Crystal; Symmetry; System; Method; Remark; Result
dried amorphous SiO2, with strained, exposed Si and 1.4 free OH per nm²; -; "surface O atom (bonded to H and Si, and to Al of the adsorbate; level with the adsorbate-free surface's top heavy atom) beside intact adsorbed AlEt3, coverage 0.69 per nm²"; PBEsol ΔSCF on r2SCAN+rVV10 geometries; "its lab check passed, but had no case like this; one small patch, and a learned potential made the glass; the surface is metastable, as it has a lower form; at best metastable, as a reacted form is lower"; "core-level O 1s binding energy (from the vacuum level of the adsorbate-free surface, calibrated to one measured line) 539.49 eV; core-level O 1s binding-energy shift (relative to the substrate's own line) 1.31 eV"
beta-Ga2O3; -; complex formed by substitutional N on the O site and substitutional Ca on the Ga site, charge +3, at a 6-fold site of Ga and a 3-fold site of O, C1 symmetry, local vibrational mode: the 2nd highest of 2, an asymmetric O-N-O stretch; r²SCAN; its lab check passed, but had no case like this; isotope shift of the harmonic wavenumber (¹⁵N in place of ¹⁴N at the defect's N) -18.5 cm-1
elementary step SiH2Cl2* → SiHCl2* + H* on CoSi(100) (Co/Si termination, Cl precoverage 8.5 nm⁻²); -; 1.17 nm² cell; rev-vdW-DF2; "not checked against measurements; the surface itself rearranges; it may split as it lands"; reaction energy (each species adsorbed separately) 0.84 eV
a shorted capacitor of polar (Pca21) HfO2 (001) between Zr(0001) electrodes; -; 8 cation planes thick, hcp Zr strained to fit the film, abrupt single-domain model, polarization counted from cubic fluorite; r2SCAN+rVV10; "not checked against measurements; the electrode is strained by up to 7.1%; an electrode reconstructed"; out-of-plane polarization in the film's middle as a share of the bulk's 104 %
otherwise H-passivated 4H-SiC (11-20) surface; -; "reaction SiH2Cl* + H* → SiH2* + HCl(g) (elimination from an adsorbed fragment; the group's Cl leaves with the other site's H) at two bonded surface atoms (Si-SiH2Cl and C-H), 1.07 nm² cell"; HSE06-D3(BJ)//r2SCAN+rVV10 with a ωB97M-V cluster correction; "not checked against measurements; the reference surface relaxed to a lower form"; "activation barrier 3.83 eV; reverse barrier (from the adsorbed products) 0.94 eV"
rutile GeO2; -; O-vacancy-assisted migration of O-site S, path: the lowest for long-range travel, charge 0; r²SCAN; "a rival form or path lies close; not checked against measurements"; "lowest principal value of the saddle's elastic dipole less the ground state's orientation average (positive if it expands the crystal) 13.9 eV; middle principal value of the saddle's elastic dipole less the ground state's orientation average (positive if it expands the crystal) 24.7 eV; highest principal value of the saddle's elastic dipole less the ground state's orientation average (positive if it expands the crystal) 30.4 eV"
amorphous InZnO_x (In/Zn = 2/1); -; "O atom (bonded to 3 In; 3.76 Å from the defect) at an O vacancy holding one H (charge +1; as H on metal; the missing O was bonded to 3 In; nearest metals In at 2.0 Å, In at 2.3 Å, In at 2.4 Å, In at 3.1 Å and In at 3.2 Å)"; LAK on r2SCAN geometries; "such values missed their lab check; a learned potential made the glass; the structure isn't a minimum in HSE06"; quadrupole coupling C_Q of ¹⁷O 5.34 MHz
the reaction Ru(acac)2(CO)2* → Ru(CH3C(O)CHC(CH2)O)(acac)(CO)2* + H* on Ru(0001) precovered with 7.5 O per nm²; -; 1.59 nm² cell, acac: acetylacetonate; r2SCAN+rVV10//rev-vdW-DF2; the same calculation in rev-vdW-DF2 missed its lab check on clean surfaces' barriers; "activation barrier from the adsorbed reactant 0.11 eV; energy of the transition state less that on the clean surface, both relative to the gas 1.08 eV"
gaseous SiMe3(OAc); -; name: (acetato)trimethylsilane; binary-encounter-Bethe (BEB) theory on G0W0 levels//ωB97X-D3(BJ); not checked against measurements; "electron-impact ionization rate coefficient (Maxwellian electrons, kT = 2 eV) 2.8e-16 m³/s; electron-impact ionization rate coefficient (Maxwellian electrons, kT = 3 eV) 2.9e-15 m³/s; electron-impact ionization rate coefficient (Maxwellian electrons, kT = 5 eV) 2.2e-14 m³/s; electron-impact ionization rate coefficient (Maxwellian electrons, kT = 10 eV) 1.3e-13 m³/s"
ZrN; Fm-3m; Br in an interstitial position, most stable site, Br takes a site of N and pushes that atom out, Br next to 4 N and 6 Zr, host N displaced off the lattice sites, Br taken from HBr with release of H2; r²SCAN; "not checked against measurements; the small cell strains the interstitial, raising its energy"; "solution energy (without zero-point energy) 9.42 eV; solution energy (with zero-point energy) 9.44 eV"
solid Fe(C9H14P)(C5H5) (C9H14P has SMILES CC(C)(C)[PH+]=C1C=CC=C1); -; molecular crystal, space group P212121, 4 formula units per primitive cell; r2SCAN+rVV10//rev-vdW-DF2; the same calculation in rev-vdW-DF2 missed its lab check on differences between like compounds; "static sublimation energy (no vibrations) 111.3 kJ/mol; sublimation enthalpy at 298 K 106.2 kJ/mol"
the reaction Al(CH3CH(CH2)CH3)2(Cp)* → Al(CH3CH(CH2)CH3)(Cp)* + CH3CH(CH2)CH3* on Al-terminated Ni2Al3(10-11); -; -; optB88-vdW//rev-vdW-DF2; "this method puts whole depositions too far uphill; an adsorbate's ring lies on the surface, and has nearly left its metal"; reaction energy (each species adsorbed separately) -0.30 eV
surface reaction CH3CCH2_ads → CH3CCH_ads + H_ads on Ti5Si3(0001), Si/Ti termination; -; -; r2SCAN+rVV10//rev-vdW-DF2; "not checked against measurements; run without spin, with rev-vdW-DF2's change with spin added; the program warned about an electronic state"; reaction energy (each species adsorbed separately) -2.04 eV
cleavage of the Si–N bond of the silicon nitride cluster model Si(NH2)2(OH)-NHSiH3 by H3PO4 in aqueous solution; -; 6 further explicit waters, etchant at 1 mol/L, associative path; LC-ωPBE-D3(BJ)/SMD//B3LYP-D4; "this method missed its lab check; probably overstates the barrier, as another protonated group would leave first; another path, with a much lower barrier, may be taken instead; ωB97M-V's Si-N barriers are far below those from measured etch rates"; "Gibbs energy barrier at 25 °C (largest rise from the reactants or any minimum reached first) 44.0 kJ/mol; log10 of the Eyring rate per bond in s⁻¹ (25 °C, 1 mol/L of etchant) 5.1"
Rh interstitial in a-Nb2O5; -; charge 0, mean over cells; r²SCAN; a learned potential made the glass; "Bader charge of Rh (at the start of migration) 0.49 e; net spin moment (at the start of migration) 1 μB; distance from Rh to its nearest atom (at the start of migration) 2.08 Å; strain energy of the glass (at the start of migration) 1.54 eV"
(111)-stacked superlattice of perovskite-structured BaTiO3 and CaTiO3; -; 1 and 1 cation planes in turn, stress-free, space group R3, pseudocubic axes a ≤ b ≤ c; LDA; the same calculation in PBEsol on the r2SCAN+rVV10 structure missed its lab check; "optical permittivity along a 6.03; optical permittivity along b 6.03; optical permittivity along c 6.03"